Calculated properties

We ran r²SCAN on a (010) slab of orthorhombic barium chloride in Pnma (film thickness 9.4 Å) and found that its EA is 1.23 eV.